Simulation summary

1. amorphous Ga-Zn oxide (Ga:Zn = 5:1), O atom (bonded to 1 Ga and 3 Zn; 3.08 Å from the defect) at interstitial H (charge -1; as a hydroxyl; nearest metals Ga at 2.5 Å, Ga at 2.5 Å, Ga at 2.5 Å, Zn at 2.6 Å and Ga at 3.2 Å): LAK on r2SCAN geometries (remark: such values missed their lab check; a learned potential made the glass; metals trap two of the electrons) nuclear quadrupole coupling constant C_Q of ¹⁷O -2.40 MHz
2. amorphous indium gallium oxide with an atomic In:Ga ratio of 1:5, O atom (bonded to 1 In and 2 Ga; 2.16 Å from the defect) at interstitial H (charge +1; as a hydroxyl; nearest metals Ga at 2.3 Å, In at 2.6 Å, Ga at 2.7 Å, In at 2.9 Å and In at 2.9 Å): r²SCAN (remark: such values missed their lab check; a learned potential made the glass) nuclear quadrupole coupling constant C_Q of ¹⁷O 4.32 MHz, electric field gradient asymmetry parameter 0.69
3. amorphous indium gallium oxide with an atomic In:Ga ratio of 1:2, O atom (bonded to 2 In and 1 Ga at 1.82 to 2.19 Å), quenched, defect-free, sample ID 6: r²SCAN (remark: such values missed their lab check; a learned potential made the glass) nuclear quadrupole coupling constant C_Q of ¹⁷O 5.49 MHz, electric field gradient asymmetry parameter 0.45
4. amorphous gallium zinc oxide with an atomic Ga:Zn ratio of 2:1, O atom (bonded to 2 Ga and 1 Zn; 3.93 Å from the defect) at interstitial H (charge -1; as a hydroxyl; nearest metals Ga at 2.3 Å, Zn at 2.4 Å, Ga at 2.5 Å, Ga at 2.5 Å and Zn at 2.7 Å): LAK on r2SCAN geometries (remark: such values missed their lab check; a learned potential made the glass; metals trap two of the electrons; includes a lasting rearrangement of the glass) nuclear quadrupole coupling constant C_Q of ¹⁷O 5.30 MHz
5. amorphous indium gallium oxide with an atomic In:Ga ratio of 2:1, O atom (bonded to 3 In and 1 Ga; 3.31 Å from the defect) at an O vacancy (charge +2; the missing O was bonded to 4 In; nearest metals In at 2.2 Å, In at 2.3 Å, In at 2.3 Å, In at 2.5 Å and In at 3.6 Å): LAK on r2SCAN geometries (remark: such values missed their lab check; a learned potential made the glass; the sign means little, as η is near 1) nuclear quadrupole coupling constant C_Q of ¹⁷O -2.02 MHz